Calculated properties

Formula  Method  Remark  Work of separation per unit area [J/m^2]
orthorhombic Ru2Si (001)/fluorite ThO2 (111)  r2SCAN+rVV10  this method failed a lab check: work of separation  1.12
cubic TaN (100)/tetragonal CdGeAs2 (101)  r2SCAN+rVV10  this method failed a lab check: work of separation  0.97